* Ti2GeSi (Pmma): HSE12+SOC calculated bandgap energy 0.00 eV
* PdPt2Sb2 (R-3m): HISS DOS within ~0.2 eV of EF 0.306 states/eV per atom
* ordered In0.5Ga0.5Se (R3m): DFT (PBEsol) C13 37.93 GPa, C33 77.67 GPa, C44 25.53 GPa, Poisson's ratio (Hill) 0.307, polycrystalline longitudinal sound velocity 3.650 km s⁻¹, transverse wave speed cT in a polycrystalline solid 1.928 km s⁻¹
* RbBrCl2 (R-3m): HISS bulk modulus 11 GPa